DFT results

| Formula | Space group | System | Functional | Remark | Result |
|---|---|---|---|---|---|
| CuAuYSi2 | I-4m2 | - | DFT-PBEsol | - | calculated band gap 0.00 eV |
| CuNiY | - | slab cut parallel to the (110) plane, about 9 Å thick (on the ordered crystal's own axes), with Ag for the outermost Cu | DFT-HSE06 | - | calculated band gap 0.00 eV |
| Sr2Mn2SnO8 | C2/m | (110) surface, 5.2 Å film | HISS | - | electron affinity 3.03 eV |
| Cd4Mg3S6Se | Cm | gold on the cadmium site (site 1 of 4), 1 in 8 | r²SCAN+rVV10 | - | substitution energy 2.52 eV |
| Al6Pt4Ba | P-6m2 | neutral platinum vacancy (8-fold site), 33-atom cell, from the pure elements | MACE-MPA-0 (machine-learned potential) | - | formation energy 2.67 eV |
| MgB4 | Pnma | (001) surface plane, 14.8 Å film | DFT-r2SCAN | - | calculated band gap 0.00 eV |
| PdTa2S6 | C2/m | carbon on the sulfur site (site 3 of 3), 1 in 18 | HSE06+D3(BJ) | - | substitution energy 4.56 eV |
| InSc2Y3N6 | Cmmm | (010) surface plane, 21.3 Å film | DFT-HSE06 | - | calculated band gap 1.36 eV |
| Bi2Te3-type In2Te3 | - | zirconium on the indium site, 1 in 14 | r²SCAN+D3(BJ) | - | substitution energy -1.83 eV |
| Sc5Si3 | P6_3/mcm | - | SOGGA | - | density of states within about 0.4 eV of the Fermi level 0.702 states/eV per atom |
| ZrInAgTe3 | P2_1/m | - | DFT-r2SCAN | - | volume 30.1 Å³/atom |
| WSrO4 | P2/c | (010) surface plane, 11.6 Å film | DFT-PBEsol | - | surface energy 0.49 J/m2 |
| Mn2GeBr6 | C2/m | - | LDA+U | - | largest spin moment on one atom 4.593 μB |
| Rh4Pt5Zn | P4/mmm | - | MACE-MPA-0 (machine-learned potential) | - | volume 14.8 Å³/atom |
| TiRuP | P-62m | (10-10) surface, 10.7 Å film | DFT-HSE06 | - | work function 3.86 eV |
| IrTaSi | Pnma | - | optPBE-vdW | - | density of states within about 0.4 eV of the Fermi level 0.316 states/eV per atom |
| Zn3Au9La | P-1 | - | r²SCAN+SOC | - | density of states within about 0.4 eV of the Fermi level 0.333 states/eV per atom |
| InPt6Co | Pmmm | iron on the cobalt site, 1 in 4 | DFT-PBEsol | - | lattice constant a 3.914 Å; lattice constant b 3.916 Å; lattice constant c 7.857 Å; mean distance from the doped site to its 12 nearest neighbours 2.728 Å; change in volume per atom 0.183 % |
| ordered In0.5Ga0.5Se0.5Te0.5 | - | antimony on the selenium site in a sheet, 1 in 9 | r²SCAN+D3(BJ)-ATM | doubtful | work function 5.73 eV |
| CsRbPdSe2 | Imm2 | neutral O interstitial, 35-atom cell, from the pure elements | r²SCAN+D3(BJ) | - | formation energy -1.12 eV |
| Pt5Ta4 | I4/mmm | - | DFT-r2SCAN | - | density of states within about 0.4 eV of the Fermi level 0.843 states/eV per atom |
| HfScTe4 | P2/m | 2D sheet, 1 layer | HSE12 | - | density of states within about 0.2 eV of the Fermi level 0.219 states/eV per atom |
| TiPt3S3Se5 | Cm | neutral S-on-Se antisite (site 2 of 5), 24-atom cell | r²SCAN+D3(BJ) | - | mean outward shift of the defect site's first shell of neighbours -0.060 Å; largest shift of a host atom 0.077 Å |
| In3KCs | I4/mmm | - | DFT-PBEsol | - | elastic constant C44 4.11 GPa; highest zone-centre vibration of the computed cell 210.3 cm⁻¹; Poisson's ratio (Hill average) 0.291; longitudinal speed of sound in a polycrystal 2.590 km/s; transverse speed of sound in a polycrystal 1.407 km/s; elastic Debye temperature 139.9 K |